Crystal; Space group; System; Theory; Result
Sn4GeSeTe4; R3m, #160; -1.2% biaxial strain in the (0001) plane; PET-OMAD-S (machine-learned potential); "energy difference ΔE with respect to the unstrained lattice 1.329 meV/atom; average in-plane normal stress (+ tensile, − compressive) -0.594 GPa"
HfO2; P42/nmc, #137; +3% biaxial strain in the (001) plane; optB88-vdW; "energy difference ΔE with respect to the unstrained lattice 34.63 meV/atom; average in-plane normal stress (+ tensile, − compressive) 15.76 GPa"
CuZr; Cm, #8; -1.5% biaxial strain in the (010) plane; PET-OMAD-S (machine-learned potential); "energy difference ΔE with respect to the unstrained lattice 3.067 meV/atom; average in-plane normal stress (+ tensile, − compressive) -1.976 GPa"
TiWO5; Amm2; +2.4% biaxial strain in the (001) plane; PBE; "energy difference ΔE with respect to the unstrained lattice 21.94 meV/atom; average in-plane normal stress (+ tensile, − compressive) 10.83 GPa"
WNi; P4/mmm; -3.6% biaxial strain in the (001) plane, other dimensions held; PET-OMat-S (machine-learned potential); "energy difference ΔE with respect to the unstrained lattice 65.26 meV/atom; average in-plane normal stress (+ tensile, − compressive) -23.39 GPa"
Cd5Sn; R32, #155; +2% biaxial strain in the (0001) plane; PET-OMat-S (machine-learned potential); "energy difference ΔE with respect to the unstrained lattice 2.421 meV/atom; average in-plane normal stress (+ tensile, − compressive) 0.654 GPa"
K2TaNbO6; P4/mmm; -1.2% uniaxial strain along [001]; PBE; "energy difference ΔE with respect to the unstrained lattice 2.294 meV/atom; uniaxial stress (tension positive) -4.766 GPa"
Co4N; Pm-3m, #221; +0.8% uniaxial strain along [111]; SevenNet-l3i5 (machine-learned potential); "energy difference ΔE with respect to the unstrained lattice 0.259 meV/atom; uniaxial stress (tension positive) 1.004 GPa"
PbSn3O4; -; 2D sheet, +1.2% uniaxial strain along a shortest lattice vector; PBEsol; "energy difference ΔE with respect to the unstrained lattice 0.195 meV/atom; 2D uniaxial stress σ (positive in tension) 0.193 N/m"
KInP2S7; C2; +3% biaxial strain in the (010) plane, other dimensions held; PBEsol; "energy difference ΔE with respect to the unstrained lattice 5.394 meV/atom; average in-plane normal stress (+ tensile, − compressive) 1.143 GPa"
BaPbSn2O6; I-42m, #121; +1.5% biaxial strain in the (001) plane; SevenNet-0 (machine-learned potential); "energy difference ΔE with respect to the unstrained lattice 5.000 meV/atom; average in-plane normal stress (+ tensile, − compressive) 3.670 GPa"
In3GaAl2Sb6; Cm; -1.2% uniaxial strain along [100]; SevenNet-l3i5+D3(BJ) (machine-learned potential); "energy difference ΔE with respect to the unstrained lattice 0.641 meV/atom; uniaxial stress (tension positive) -0.538 GPa"
PbSrNb2O6; P4/mmm; +2.4% biaxial strain in the (001) plane; PET-OMAD-S (machine-learned potential); "energy difference ΔE with respect to the unstrained lattice 17.28 meV/atom; average in-plane normal stress (+ tensile, − compressive) 8.478 GPa"
Al2NP; P3m1, #156; -0.75% biaxial strain in the (10-10) plane; r2SCAN; "energy difference ΔE with respect to the unstrained lattice 1.392 meV/atom; average in-plane normal stress (+ tensile, − compressive) -1.987 GPa"
Ti3NiSi4; Pmc21; -0.5% biaxial strain in the (001) plane; PET-MAD-S 1.6 (machine-learned potential); "energy difference ΔE with respect to the unstrained lattice 0.517 meV/atom; average in-plane normal stress (+ tensile, − compressive) -1.169 GPa"
BaPCl; Cc, #9; -3% biaxial strain in the (001) plane; r2SCAN; "energy difference ΔE with respect to the unstrained lattice 9.754 meV/atom; average in-plane normal stress (+ tensile, − compressive) -1.659 GPa"
EuSrVO4; I4mm, #107; +1% uniaxial strain along [100]; PET-OMat-S (machine-learned potential); "energy difference ΔE with respect to the unstrained lattice 0.371 meV/atom; uniaxial stress (tension positive) 0.744 GPa"
BaSr2Ti3O9; P-3m1; +0.75% biaxial strain in the (0001) plane; SevenNet-l3i5 (machine-learned potential); "energy difference ΔE with respect to the unstrained lattice 1.477 meV/atom; average in-plane normal stress (+ tensile, − compressive) 2.482 GPa"
MgSn2O3; P21/m, #11; +1.2% uniaxial strain along [010]; PBE+D3(BJ); "energy difference ΔE with respect to the unstrained lattice 0.345 meV/atom; uniaxial stress (tension positive) 0.589 GPa"
Ta4SeTe; -; 2D sheet, +2.25% uniaxial strain in its plane, at right angles to a shortest lattice vector; PET-OMAD-S (machine-learned potential); "energy difference ΔE with respect to the unstrained lattice 5.028 meV/atom; 2D uniaxial stress σ (positive in tension) 3.765 N/m"
La2YLuO6; P3m1, #156; -2.25% biaxial strain in the (0001) plane; MACE-MPA-0 (machine-learned potential); "energy difference ΔE with respect to the unstrained lattice 11.82 meV/atom; average in-plane normal stress (+ tensile, − compressive) -5.834 GPa"
K3TeF; Pm-3m, #221; +2.4% biaxial strain in the (001) plane; PET-OMat-S (machine-learned potential); "energy difference ΔE with respect to the unstrained lattice 4.421 meV/atom; average in-plane normal stress (+ tensile, − compressive) 0.878 GPa"
cubic LaAlO3; -; +2.25% biaxial strain in the (001) plane, other dimensions held; MACE-MPA-0+D3(BJ) (machine-learned potential); "energy difference ΔE with respect to the unstrained lattice 15.72 meV/atom; average in-plane normal stress (+ tensile, − compressive) 9.747 GPa"
K2Li8TaNbO10; P1, #1; +0.8% biaxial strain in the (010) plane; SevenNet-0 (machine-learned potential); "energy difference ΔE with respect to the unstrained lattice 0.706 meV/atom; average in-plane normal stress (+ tensile, − compressive) 1.225 GPa"